First-principles data

Q: What does ωB97M-V/SMD//B3LYP-D4 give for the fourth transition state in the aqueous cleavage of the Hf-O bond of Hf(OH)3-OHf(OH)3 (a cluster model of HfO2) by H3PO4 (2 further explicit waters, etchant at 1 mol/L, a path on which the metal first binds the new group; at this point: Hf-O forms)?
A: The Wiberg bond index (WBI) for the Hf-O bond to the departing group is 0.51, the central Hf atomic charge (IAO) is 1.80 e, the IAO partial charge of the leaving oxygen atom is -0.81 e and the Wiberg bond order of the Hf–O bond being formed is 0.07.

Task: estimate the ωB97M-V/SMD//B3LYP-D4 result for the second intermediate in the aqueous cleavage of the Hf-O bond of Hf(OH)3-OY(OH)2(H2O) (a cluster model of doped or mixed HfO2) by H2O2 (keeping its O-O bond) (3 further explicit waters, etchant at 1 mol/L, a path on which the metal first binds the new group; at this point: with the bond whole and a new group other than water on the metal).
Answer: Wiberg bond index (WBI) for the Hf-O bond to the departing group 0.48, central Hf atomic charge (IAO) 1.71 e and IAO partial charge of the leaving oxygen atom -0.82 e